Task: estimate the r2SCAN+rVV10 result for Zr2NbGe2 (P4/mbm).
Answer: G 100 GPa and tensile modulus 246 GPa

Task: estimate the r²SCAN result for LaPt2Al3 (#12).
Answer: G 45 GPa and tensile modulus 121 GPa

Task: estimate the PBEsol result for TbTi4N6 (#63).
Answer: G 159 GPa and tensile modulus 391 GPa

Q: What does r2SCAN+rVV10 give for Ra3Y4O9 (#148)?
A: The G is 53 GPa and the tensile modulus is 138 GPa.

Q: What does r²SCAN give for Zr2AgCd (#99)?
A: The G is 36 GPa and the tensile modulus is 95 GPa.

Q: What does r2SCAN+rVV10 give for La3Se4 (#220)?
A: The G is 27 GPa and the tensile modulus is 73 GPa.

Q: What does r²SCAN give for Mn3MoSe6 (#148)?
A: The G is 30 GPa and the tensile modulus is 77 GPa.

Q: What does r²SCAN give for Y3Ti5N8 (#166)?
A: The G is 163 GPa and the tensile modulus is 398 GPa.

Q: What does r2SCAN+U give for trirutile cobalt tantalate?
A: The G is 91 GPa and the tensile modulus is 238 GPa.

Task: estimate the r²SCAN result for In2SbSe (#123).
Answer: G 31 GPa and tensile modulus 80 GPa

Task: estimate the r2SCAN+rVV10 result for thallium bismuth selenide (TlBiSe2) (#166).
Answer: G 23 GPa and tensile modulus 58 GPa

Q: What does r²SCAN give for SrCaYBiO6 (#2)?
A: The G is 68 GPa and the tensile modulus is 175 GPa.